formula; case; method; length of the O–C bond in the adsorbed state [angstrom]
CO2 on O-precovered Ru(0001) (11.8 O/nm²); A = 1.02 nm²; rev-vdW-DF2; 1.17